Computed values

We ran HSE06 on Mg4NbRh5 (P4/mmm) and found that its density of states within about 0.4 eV of the Fermi energy is 0.342 states/eV per atom.

We ran r²SCAN+D4 on a neutral Ag-on-Ca antisite in CaMg₂LaAg₄ (R3̄m, rhombohedral) (32 atoms per supercell) and found that its density of states within about 0.4 eV of the Fermi energy is 0.512 states/eV per atom.

When Ru incorporated on the Fe sublattice in Sc₂FeC₂ (C2/m, monoclinic) (substitution level 1/6) is calculated with BEEF-vdW, the density of states within about 0.4 eV of the Fermi energy is 0.570 states/eV per atom, the spin polarization P close to the Fermi level is 5.43 %, the total spin magnetic moment of the cell is 2.75 μ_B and the largest atomic spin magnetic moment is 0.889 μ_B.

When a CaSc₂Pt₃(110) slab (P4/mmm, tetragonal) (9.2 Å thick film) is calculated with HSE06, the workfunction is 3.37 eV.

We ran AM05 on the (110) surface of RhPtCu4 (P4/mmm) (7.7 Å film) and found that its density of states within about 0.2 eV of the Fermi energy is 0.930 states/eV per atom.

We ran HSE06 on a neutral missing In atom (site 2 of 5) in In₅NP₄ (Cm, monoclinic) (30 atoms per supercell) and found that its calculated occupied-unoccupied gap is 0.000 eV.

We ran PET-OMAD-S (machine-learned potential) on Ta incorporated on the Hf sublattice in HfRu₃C (Pm3̄m, cubic) (substitution level 1/8) and found that its substitution energy is 1.00 eV.

We ran GW (G0W0@r²SCAN) on KRbGeI4 (Cmcm) and found that its calculated VBM–CBM gap is 1.68 eV.